Computed values

With ωB97M-V/C-PCM//B3LYP-D4, we obtain for the aqueous Si(OH)₃-GeH₃ + OH⁻ reaction (Si–Ge cleavage, SiGe cluster model) (microsolvated by 3 extra waters, 1 mol/L etchant, associative route) (remark: this method missed its lab check; the change with temperature is unreliable; ωB97M-V's barriers for Ge and SiGe are far above those from measured etch rates) a log10 of the reaction rate per bond in 1/s from the Eyring equation at 80 °C with 1 M etchant of 4.6.

With harmonic transition-state theory on optB88-vdW//rev-vdW-DF2, we obtain for W(CO)₅* → W(CO)₄* + CO* on W(110) (remark: the same calculation in rev-vdW-DF2 missed its lab check on barriers) a log10 k_fwd (s⁻¹) at 200 °C of 10.7, a log10 k_fwd (s⁻¹) at 300 °C of 11.0, a log10 k_fwd (s⁻¹) at 400 °C of 11.3 and a log10 of the backward rate constant in site⁻¹ s⁻¹ at 300 °C and unit coverages of 10.7.